- Ti₂GeN (space group R3̄m), neutral Ge vacancy (VGe), 28-site supercell, all Δμ = 0 relative to the elemental phases: r²SCAN formation enthalpy 1.17 eV
- Co₅Fe₂Ti (space group I4/mmm), neutral Co-on-Fe antisite defect (CoFe), 32-site supercell, all Δμ = 0 relative to the elemental phases: r²SCAN (remark: doubtful) formation enthalpy 0.45 eV
- MoVTa₂C₂ (space group P3m1), neutral vanadium-on-Mo antisite defect, 24-site supercell, all Δμ = 0 relative to the elemental phases: HSE06 (remark: doubtful: it includes the strain energy of another functional's geometry) formation enthalpy -0.47 eV
- GaAg₂GeTe₄ (space group I4̄), neutral Ge-on-Ag antisite defect (GeAg) (site 1 of 2), 32-site supercell, all Δμ = 0 relative to the elemental phases: SG4 (remark: doubtful: it includes the strain energy of another functional's geometry) formation enthalpy 0.99 eV
- ZrGe2Si3N8 (space group Cc), neutral Si-on-Ge antisite (site 1 of 2), 28-atom cell, from the pure elements: r²SCAN formation enthalpy -2.24 eV
- Ge₃As₂P (space group C2/m), neutral O at an interstitial site (Oᵢ), 36-site supercell, all Δμ = 0 relative to the elemental phases: rVV10 formation enthalpy -2.07 eV
- RhTi₃Hf₂ (space group R3̄m), neutral Hf-on-Rh antisite defect (HfRh), 24-site supercell, all Δμ = 0 relative to the elemental phases: HSE06 (remark: doubtful: it includes the strain energy of another functional's geometry) formation enthalpy 4.17 eV
- Ti₆GeSi₂ (space group P31m), neutral Ge vacancy (VGe), 54-site supercell, all Δμ = 0 relative to the elemental phases: optB86b-vdW (remark: doubtful: it includes the strain energy of another functional's geometry) formation enthalpy 2.59 eV